Calculated properties

We ran PBEsol on HSE06 geometries on the O_i-O_i associate in monoclinic HfO2 (spin-1/2 center with charge +1 and roughly C1 symmetry) and found that its total net spin on hafnium atoms is -0.01 electrons and its total net spin on oxygen atoms is 1.01 electrons.
We ran DFT-HSE06 on the V_O-V_Si associate in hafnon (HfSiO4) (charge state -3, total spin 1/2, point group approx. Cs) and found that its total net spin on hafnium atoms is 0.66 electrons, its total net spin on oxygen atoms is 0.32 electrons and its total net spin on silicon atoms is 0.02 electrons.
We ran r²SCAN on HSE06 geometries on the point defect N_O in HfZrO4 (space group Pc, no. 7) (polar orthorhombic polymorph, (001) planes occupied alternately by hafnium and zirconium, net charge 0, electron spin 1/2, at the oxygen position averaging 2.11 Å from 2 Hf and 1 Zr, symmetry close to C1) (remark: this charge is never the stable one) and found that its total net spin on hafnium atoms is -0.01 electrons, its total net spin on nitrogen atoms is 0.82 electrons, its total net spin on oxygen atoms is 0.20 electrons and its total net spin on zirconium atoms is -0.01 electrons.